formula  space group  case  theory  median phonon MFP for thermal transport [nm]  median vg of heat-carrying phonons [km/s]  median lifetime of the phonons responsible for heat conduction [ps]
ZnCoTeO6  P-31c  evaluated at temperature T = 300 K  r²SCAN+U  29  3.3  7.5
La7GdO12  I212121  at 300 K  r²SCAN  98  2.6  31
Ta2NiRuSn2 intermetallic  I-42d  evaluated at temperature T = 600 K  r²SCAN  45  2.6  14
YWN3 (yttrium tungsten nitride)  P21/m  evaluated at temperature T = 300 K  r²SCAN  38  2.9  13